Crystal & Symmetry & Functional & Volume [Å³/atom] \\
\hline
Sc3Te3Se & No. 214 & r²SCAN+rVV10 & 26.3 \\
Hf2Pd3Zn & No. 99 & r2SCAN & 16.8 \\
Sr2Sb2O7 weberite & - & HSE06 & 13.6 \\
PdCd2In & No. 194 & r2SCAN & 20.2 \\
Ti5Ge2C3 & No. 166 & r2SCAN & 12.7 \\
SrSc2O4 & No. 227 & r2SCAN & 14.2 \\
La4Ge2As & No. 122 & r2SCAN & 29.1 \\
Ga4GeSb2Te & No. 121 & r2SCAN & 27.7 \\
Ru8Rh & I4/mmm & r2SCAN & 13.6 \\
K4Fe(P3O9)2·4H2O & No. 2 & r²SCAN+U & 12.5 \\
MnCoAl5 & P4/mmm & r2SCAN & 14.7 \\
HfFeAl5 & P4/mmm & r2SCAN & 16.0 \\